{"compound": "clean Si(100)-p(2×2) with buckled dimers", "system": "Si atom (in ClSi; bonded to Cl, and to 3 Si of the surface) of reacted SiCl2 (split into ClSi (on Si) and Cl (on Si)), adsorbate coverage of 0.85 per nm²", "method": "HSE06 ΔSCF on r2SCAN+rVV10 geometries", "remark": "not checked against measurements; other products may be lower", "Si 2p3/2 core-level shift with respect to Si bound to 2 Cl atoms in gaseous SiCl2 [eV]": -3.73}
{"compound": "interstitial H in amorphous InGaZnO4", "method": "HSE06 (relaxed in HSE06)", "remark": "a learned potential made the glass; not checked against measurements; the RPA puts such levels lower in energy; some of its traps are shallow in r2SCAN, and may ionise in a larger cell", "sample-to-sample standard deviation of the ε(+1/-1) charge transition level, each charge state at its most stable site [eV]": 0.17}
{"compound": "AlOF in the amorphous phase", "system": "ligand transfer F* + Hacac → acac* + HF, which hands acac to a top Al atom (originally bonded to 4 F and 2 O), periodic surface cell, 1.39 nm² in area", "method": "ωB97M-V//r2SCAN+rVV10", "remark": "not checked against measurements; one site of one small amorphous model; other bonds change too; the starting site has a lower form", "energy of the adsorbed products relative to the separated reactants, before desorption [eV]": 0.49}
{"compound": "gas-phase dissociation RuCpH(CO)2⁻ → RuCp(CO)2⁻ + H", "method": "ωB97M-V//ωB97X-D3(BJ)", "remark": "not checked against measurements; the ion is at best metastable; a dipole-bound anion wouldn't show in this basis", "E_diss at 0 K [eV]": 1.37}
{"compound": "reaction Co(acac)2(g) + 2 SiH4(g) → CoSi2(s) + 2 CH2CCHCCH(g) + 3 H2(g) + 4 H2O(g)", "system": "acac: acetylacetonate", "method": "rev-vdW-DF2", "remark": "this method missed its lab check, putting depositions too far uphill", "electronic reaction energy ΔEr [eV]": 5.55, "ΔG_rxn (200 °C, each gas at 1 bar) [eV]": 0.77, "ΔG_rxn (300 °C, each gas at 1 bar) [eV]": -0.15, "ΔG_rxn (400 °C, each gas at 1 bar) [eV]": -1.08}
{"compound": "gas-phase reaction Cu(tfac) → Cu + tfac", "system": "tfac: trifluoroacetylacetonato", "method": "a collision-limit estimate on ωB97M-V//PBE0-D3(BJ)", "remark": "not checked against measurements", "upper bound on log10(k∞/s⁻¹) at 200 °C": -20.9, "upper bound on log10(k∞/s⁻¹) at 300 °C": -14.3, "upper bound on log10(k∞/s⁻¹) at 400 °C": -9.6}
{"compound": "Ga-Zn-O in the amorphous phase (Ga:Zn at. ratio 5:1)", "system": "Ga atom (neighbours O at 1.80, 1.84, 1.85 and 1.89 Å; nearest metal Ga at 3.01 Å), non-defective cell, melt-quench realization 2", "method": "r2SCAN ΔSCF", "remark": "not checked against measurements; a learned potential made the glass", "Ga 2p core-level binding energy shift relative to the Ga average in the defect-free film [eV]": -0.03}
{"compound": "hydroxylated monoclinic-phase HfO2 (-111), OH site density 2.3 per nm² terminal plus 2.3 per nm² bridging", "system": "reaction O-H* + MoOCl4 → O-MoOCl3* + HCl (first ligand exchange), slab model with a 1.31 nm² lateral cell", "method": "rev-vdW-DF2//r2SCAN+rVV10", "remark": "not checked against measurements", "binding energy before reaction (negative if bound) [eV]": -1.34, "energy of reaction between isolated reactants and isolated products [eV]": -1.32, "reaction energy from separated reactants to separated products, best site found [eV]": -1.37, "E(adsorbed products) − E(separated reactants), before desorption [eV]": -1.79, "energy needed to release the adsorbed product into the gas phase [eV]": 0.48}